Calculated properties

CoSi$_{2}$-on-CoSi$_{2}$(110) thermal ALD (Co/Si-terminated starting surface, CoH(PF$_{3}$)$_{4}$ pulse then SiH$_{3}$N(CH$_{3}$)$_{2}$ pulse), doses: 10 Pa for 2 s then 100 Pa for 10 s, with 5 s purges | a mean-field microkinetic model on RPBE//rev-vdW-DF2 (worse than guessing on published processes) (remark: this model missed its lab check; growth from the precursor alone may be false; some by-products' volatility is assumed; saturation is unsure, as dense layers rebuild the surface; no growth of CoSi2, with solid C favoured; that may be false, as this functional puts deposition too far uphill; not yet steady) | net number of Co atoms deposited per unit area per cycle at 200 °C: 0.0058 atoms/nm² | net number of Si atoms deposited per unit area per cycle at 200 °C: 0.012 atoms/nm²
thermal ALD of Co films on the (0001) surface of Co with Co(EtCp)2 as precursor and (CH$_{3}$)$_{3}$CNH$_{2}$ as coreactant, doses: 10 Pa for 2 s then 100 Pa for 10 s, with 5 s purges | a mean-field microkinetic model on r2SCAN+rVV10//rev-vdW-DF2 (worse than guessing on published processes) (remark: this model missed its lab check; the model has no sink for the precursor's carbon, so any that stays limits growth; saturation is unsure, as dense layers rebuild the surface; no growth of Co, with solid C favoured; that may be false, as this functional puts deposition too far uphill) | net number of Co atoms deposited per unit area per cycle at 100 °C: 0.00 atoms/nm² | net number of Co atoms deposited per unit area per cycle at 200 °C: 0.00 atoms/nm² | net number of Co atoms deposited per unit area per cycle at 300 °C: 0.00 atoms/nm² | net number of Co atoms deposited per unit area per cycle at 400 °C: 0.00 atoms/nm²